{"compound": "added fluorine atom in amorphous Ti35Al15N50", "system": "in one cell, at the highest saddle of the easiest endless path, with nearby atoms Ti 2.00, Al 2.27, N 2.28 Å away, without zero-point energy", "method": "PBEsol on rescaled r2SCAN geometries", "remark": "not checked against measurements; for H in metallic glasses such barriers are mostly above the measured ones; a learned potential made the glass", "per-atom activation energy of the permeation coefficient with F2 gas as the reference state [eV]": -2.16}
{"compound": "added fluorine atom in amorphous Ta2N", "system": "in one cell, at the highest saddle of the easiest endless path, with nearby atoms Ta 2.00, Ta 2.18, N 2.23, Ta 2.39, Ta 2.43 Å away, without zero-point energy", "method": "DFT-r2SCAN", "remark": "not checked against measurements; for H in metallic glasses such barriers are mostly above the measured ones; a learned potential made the glass", "per-atom activation energy of the permeation coefficient with F2 gas as the reference state [eV]": -1.10, "diffusion activation energy [eV]": 2.42}